{"compound": "Li₂CdZnF₆", "space_group": "R3, No. 146", "system": "[112̄0] axis strained uniaxially by +2.4%", "method": "DFT (PBEsol)", "energy relative to the unstrained cell [meV/atom]": 1.268, "uniaxial stress, positive in tension [GPa]": 1.862}